Calculated properties

With harmonic transition-state theory on RPBE//rev-vdW-DF2, we obtain for the reaction W(cyclo[CCHCHCHCH])(Cp)* → W(Cp)* + cyclo[CCHCHCHCH]* on W(110) (remark: an adsorbate's ring lies on the surface, and has nearly left its metal) a log10 k_fwd (s⁻¹) at 200 °C of 3.9, a log10 k_fwd (s⁻¹) at 300 °C of 5.5 and a log10 k_fwd (s⁻¹) at 400 °C of 6.6. Calculations on adsorbed CCH2CCHCHCC on Ir(100) with rev-vdW-DF2 (remark: this method missed its lab check) yield an energy of formation from CH4(g) and H2(g) of 5.97 eV. Calculations on C interstitial near the nitrided SiO2/4H-SiC interface on the polar faces (0.6 Å into the amorphous SiO2 from interface 2, the C face, (000-1), of 4H-SiC against nitrided SiO2, bonded to 1 C + 1 O at charge +2, bonded to 1 C + 1 O + 1 Si at charge -2, Fermi level at the VBM of 4H-SiC, against graphite) with HISS (remark: one site in one model; includes a wider rearrangement of the stack; not checked against measurements) yield a ΔEf, charge state +1 of 2.24 eV and a ΔEf, charge state 0 of 2.30 eV. Calculations on sodium at the indium position (Na_In) in IGZO (R3m) (ordered host, 1×10²⁰ defects per cm³ in charge state -2, excluding free-carrier scattering) with PBEsol (partly with r²SCAN force constants) + T-matrix and Boltzmann transport (remark: the same calculation in r2SCAN missed its lab check on dopants that give free carriers; the defect's scattering is probably a little low; the change in the bonds probably reaches beyond the atoms calculated; the real, disordered material conducts heat much less well) yield a c-axis lattice thermal conductivity κL at 300 K of 15.0 W m-1 K-1. Calculations on an O vacancy near the interface of HfO2 on SiO2 on Si(110) (in a-SiO2, 1.2 Å from the Si(110)/SiO2 interface (top Si face, interface 1), site bonded to 2 Si) with HSE06 (remark: one site in one model; a metastable level; not converged with the cell's size; this method missed its lab check) yield a vertical (Franck–Condon) transition level from charge state +2 to +1, above EV of Si of 0.45 eV, a lattice relaxation energy following the vertical +2 → +1 transition of 0.25 eV, a vertical (Franck–Condon) transition level from charge state +1 to +2, above EV of Si of -0.07 eV, a lattice relaxation energy following the vertical +1 → +2 transition of 0.27 eV and a mass-weighted displacement ΔQ between charge states +2 and +1 of 2.8 amu^½ Å. Calculations on amorphous Ir35Ta65 (a-Ir35Ta65) (melt-quenched, frozen ions) with PBEsol + Kubo-Greenwood (remark: the same calculation in r2SCAN missed its lab check on glasses; not fully relaxed; a learned potential made the glass) yield a zero-temperature resistivity of 150 micro-ohm cm. Calculations on a short-circuited metal-insulator-metal stack (metal: W(111), insulator: wurtzite Al0.86B0.14N(0001)) (8 cation planes thick, ordered alloy with zigzag chains of the rarer cation, bcc W strained to fit the film, abrupt single-domain model, at the interface that the polarization points away from) with r²SCAN+rVV10 (remark: not checked against measurements) yield an interplanar distance from the film's interfacial cation layer to the nearest electrode plane of 2.24 Å, a buckling of the interfacial electrode plane of 0.21 Å, a total Bader charge in the interface-side half of the electrode slab of 3.96 e/nm², an average Bader charge of the film's outermost N atoms of -2.15 e and a maximum height of the film's N atoms above its outermost cation plane of 0.72 Å. Calculations on an In atom (with a share of the trapped electrons; neighbours O at 2.10, 2.29 and 2.31 Å; nearest metal In at 3.26 Å; 1.68 Å from the defect) at an O vacancy with one H 3.2 Å away (charge -1; as H on metal; the missing O was bonded to 1 In, 1 Ga and 1 Zn; the metals nearest to the vacant site are In at 1.7 Å, In at 2.0 Å, In at 2.3 Å, Zn at 2.3 Å and Zn at 3.7 Å) in amorphous InGaZnO_x (In/Ga/Zn molar ratio 5/1/6) with HSE06 ΔSCF on r²SCAN geometries (remark: not checked against measurements; a learned potential made the glass; the structure isn't a minimum in HSE06; metals trap two of the electrons, and in HSE06 such forms are almost never as stable as charge +1; without the cell's charged background, about 0.2 eV higher per unit of positive charge) yield an In 3d chemical shift in binding energy, referenced to the average of all In sites in the defect-free film of -0.33 eV. With HSE06, we obtain for an O vacancy with one H 2.0 Å away (charge 0; as H on metal; the missing O was bonded to 1 In, 1 Ga and 1 Zn; the metals nearest to the vacant site are Ga at 1.7 Å, In at 2.3 Å, Zn at 2.6 Å, Zn at 2.9 Å and Ga at 3.4 Å) in amorphous InGaZnO_x (In/Ga/Zn molar ratio 2/1/1) (remark: not checked against measurements; a learned potential made the glass) an Eq − ½(E_(q−1) + E_(q+1)) (> 0: charge state q never stable) of 1.14 eV. With LDA, we obtain for a 5-layer stack of H-MoTe2 in AbA CaC AbA BcB CaC stacking (sites labeled bottom to top, uppercase for anions and lowercase for cations) (remark: not checked against measurements) an interlayer distance between the facing atomic planes of layers 1 and 2 from the bottom of 3.334 Å, an interlayer distance between the facing atomic planes of layers 2 and 3 from the bottom of 3.343 Å, an interlayer distance between the facing atomic planes of layers 3 and 4 from the bottom of 3.339 Å and an interlayer distance between the facing atomic planes of layers 4 and 5 from the bottom of 3.331 Å. Calculations on Pca2₁ Hf0.5Zr0.5O2 with Si on 3.12% and Ce on 3.12% of the cation sites (zero stress, single Hf15Zr15SiCeO64 SQS cell, homogeneous polarization switching with polar and spacer layers interchanged) with r²SCAN+rVV10 yield an anion switching displacement relative to the cations (mean) of 0.527 Å and a path-averaged dynamical charge of the anion of -1.95 e. With r²SCAN, we obtain for the aluminum-hydrogen pair (Al_Si–H_i) in quartz (silicon(IV) oxide) (P3_221) (overall spin moment 1 μB when the defect charge is +1, 0 μB when it is 0) (remark: one charge would lose its carrier to a band; depends on the cell's size; this method missed its lab check) an E(+/0) - E_VBM of -0.15 eV and an E_CBM - E(+/0) of 6.76 eV. With RPBE on r²SCAN+rVV10 geometries, we obtain for one Sr adatom on free-standing monolayer 1H-MoS2 with one Mo replaced by Re (remark: the same calculation in r2SCAN+rVV10 missed its lab check) an E_ads at the most favorable site, referenced to the isolated atom, positive for binding of 1.00 eV, a transition-state energy relative to the isolated atom, for passage through the sheet of 6.85 eV, an energy at the most stable site relative to an adatom on the pristine sheet of -0.30 eV and an energy at the top of the pass-through path measured from the adatom state on the pristine monolayer of 7.55 eV. Calculations on beta-Ga2O3 (C2/m) containing 1.6×10²¹ phosphorus atoms per cubic centimeter in place of 4.17% of its gallium atoms (periodic array of neutral dopants, site beside 4 O, at the undoped r2SCAN lattice, lowest competing form, site symmetry m) with r²SCAN (remark: not checked against measurements) yield an energy relative to the preferred form with site symmetry m of 0.14 eV, an avg. NN bond length at the P atom of 1.560 Å, a minimum nearest-neighbour distance of P of 1.550 Å, a length of the longest bond between phosphorus and its nearest neighbours of 1.568 Å and a magnitude of the P off-centring from the lattice site of 0.04 Å. With r²SCAN+rVV10, we obtain for a rearranged form of bare β-Si3N4(0001), after adsorbing 4.7 HF per nm² (1.50 nm² cell) (remark: a rebuilt layer, which a real surface needn't reach) a broken backbonds per supercell of 9. Calculations on the reaction ScCp2Cl* → ScCp2* + Cl* on Al/Sc-terminated Al3Sc(111) precovered with 2.5 (Cp) per nm² (in-plane cell area 2.03 nm²) with harmonic transition-state theory on rev-vdW-DF2 (remark: this method missed its lab check on clean surfaces' barriers; an adsorbed state may be short-lived; the surface itself rearranges; may be too fast, as any rise to the separated fragments isn't counted) yield a log10 k_fwd (s⁻¹) at 200 °C of 3.2, a log10 k_fwd (s⁻¹) at 300 °C of 4.7 and a log10 k_fwd (s⁻¹) at 400 °C of 5.8. Calculations on the Σ75 (7-51)[11-2] symmetric tilt grain boundary in rock-salt TaC with LAK + Landauer transport (remark: the same calculation in r2SCAN missed its lab check on pure metals' clean boundaries; a lower structure may exist) yield an areal resistance of 1.44 fΩ m², an electron reflection coefficient R (mean) of 61.0 % and a Landauer G/A of 0.4236 ×10¹⁵ S/m². Calculations on nickel at the magnesium position (Ni_Mg) in B1 magnesium monoxide (charge -1, spin 1/2, about D2h symmetry, nucleus: Mg with 6 O at 1.99 to 2.12 Å, 4.23 Å from the atom with the most spin, mean of 2 alike) with HSE06 yield a ²⁵Mg quadrupolar coupling constant CQ of -5.83 MHz, a quadrupolar asymmetry parameter ηQ of 0.05 and a local spin population from Voronoi analysis of 0.001 electrons. With PW6B95-D3(BJ)//ωB97X-D3(BJ), we obtain for the pre-reaction complex of the gas-phase ligand exchange TiHCl3 + BH3 → TiH2Cl2 + BH2Cl (in the singlet electronic state) (remark: not checked against measurements) an enthalpy at 298 K with respect to the infinitely separated reactants of -194.5 kJ/mol. Calculations on gaseous CaO (name: calcium monoxide) with G0W0@ωB97X-D3(BJ)//ωB97X-D3(BJ) (remark: not checked against measurements) yield a binding energy of occupied level 2 counted down from the HOMO, degenerate levels counted once of 6.6 eV and a binding energy of occupied level 3 counted down from the HOMO, degenerate levels counted once of 21.9 eV. Calculations on ZrO2 (Pca21) (polar orthorhombic structure, axes b < c < a, in tension along [010], other stresses relaxed) with HSE06 on r²SCAN geometries (remark: on a coarse k-mesh that may miss the band edges) yield a bandgap at the r2SCAN peak stress of 4.78 eV. Calculations on the splitting of Al(CH3)Cl* into AlCl* and CH3* on the NiAl(100) surface with aluminum as the outermost layer with harmonic transition-state theory on optB88-vdW//rev-vdW-DF2 (remark: the same calculation in rev-vdW-DF2 missed its lab check on barriers) yield a log10 k_fwd (s⁻¹) at 200 °C of 7.6, a log10 k_fwd (s⁻¹) at 300 °C of 8.4, a log10 k_fwd (s⁻¹) at 400 °C of 9.0 and a log10(k_rev/s⁻¹) at 300 °C, per site at unit coverages of 3.8. Calculations on an ordered monolayer of the phosphonic acid C10H6F17O3P (R-PO(OH)2 → RPO3H* + ½ H2, R = 1H,1H,2H,2H-perfluorodecyl) on unfunctionalized RuAl(110) (2-molecule cell, 3.19 molecules/nm²) with rev-vdW-DF2 (remark: this kind of calculation missed its lab check; r2SCAN+rVV10's magnetism here may be an artefact; such tilts were far too large) yield an average tilt of the tails away from the perpendicular to the surface of 37.5 degrees. Calculations on the fifth transition state in the aqueous cleavage of the Si-N bond of Si(NH2)F2-N(SiH3)2 (a cluster model of silicon nitride) by F⁻ with NH4⁺ (3 further explicit waters, etchant at 1 mol/L, its parts already together, associative path; at this point: Si-N breaks) with B3LYP-D4/C-PCM yield a Si–N(leaving group) distance of 2.693 Å and a magnitude of the imaginary wavenumber of 79 cm-1.